Simulation summary

formula & symmetry & system & functional & remark & work function φ [eV] \\
\hline
aluminum sulfide & - & Zn at the Al position (6-fold site) in a sheet, 1 in 8 & HISS & doubtful & 7.3 \\
monoclinic Y$_2$Zr$_2$N$_3$ & C2/m & (001) face, 5.5 Å film & r2SCAN+D3(BJ)-ATM+SOC & - & 3.5 \\
Ga6P5Sb & Cm & (010) surface, 5.9 Å film & GGA-PBEsol & - & 4.8 \\
trigonal PtSeTe & P-3m1 & 2D form, 1 layer & rev-vdW-DF2 & - & 5.1 \\
tetragonal CsRu$_2$As$_2$ & I4/mmm & (101) face, 15.5 Å film & r²SCAN & - & 3.9 \\
tetragonal La$_2$Zn$_2$In & P4/mbm & (100) face, 14.4 Å film & N12 & - & 2.4 \\
hexagonal Sc$_3$CuZn$_3$Si$_2$ & P-62m & (10-10) face, 11.1 Å film & GGA-PBEsol & - & 3.5 \\
Mg2La3Ag & P4/mmm & (110) surface, 11.0 Å film & r2SCAN+SOC & - & 3.0 \\